{"formula": "LiIn4F5", "sg": "I4/m", "xc": "PBEsol", "formation energy per atom [eV atom⁻¹]": -1.87}
{"formula": "Ag₂In₂SSe₄Zn", "sg": "Cm", "xc": "r2SCAN", "formation energy per atom [eV atom⁻¹]": -0.60}
{"formula": "LiO₆ScSn₂", "sg": "R3", "case": "with the lattice vectors of LiAlSn₂O₆", "xc": "r2SCAN", "average nearest-neighbour interatomic distance [angstrom]": 1.979, "average distance from the Sc site to its 6 nearest neighbors [angstrom]": 2.080}
{"formula": "GePb₅Sn₂", "sg": "Cmm2", "case": "+2% equibiaxial strain in (001)", "xc": "MS-PBEl", "electronic DOS in a window of about ±0.2 eV centered on the Fermi energy [states/eV per atom]": 0.227}